Computed values

[rev-vdW-DF2//r2SCAN+rVV10] hydroxylated (101) surface of α-cristobalite SiO2, 4.9 OH nm⁻², all single silanols, reaction O-AlCl2* + H2O + H2O → O-AlCl(OH)* + HCl + H2O (co-reactant's ligand exchange; following O-H* + AlCl3 → O-AlCl2* + HCl; the grafted Al is bonded to one O and one OH of the surface), slab model with a 1.63 nm² lateral cell (remark: not checked against measurements): co-adsorption energy of both molecules before reaction (negative if bound) = -1.54 eV, reaction energy (from the separated reactants to the separated products) = 0.10 eV, reaction energy (from the separated reactants to the adsorbed products, before desorption) = -0.69 eV, desorption energy of both gaseous products = 0.78 eV
[rev-vdW-DF2//r2SCAN+rVV10] H-terminated Si(110) (one H per surface Si atom), etch step (*Si)(*SiH)2SiF + HF(g) + H2O(g) → (*SiH)2SiF2 + *SiH + H2O(g) (HF breaking the Si-Si back bond, with H2O as the proton's relay), simulation box with 1.25 nm² in-plane area (remark: not checked against measurements): co-adsorption energy of both molecules before reaction (negative if bound) = -0.79 eV, reaction energy (from the separated reactants to the separated products) = -0.89 eV, reaction energy (from the separated reactants to the adsorbed products, before desorption) = -1.11 eV, desorption energy of the gaseous product = 0.22 eV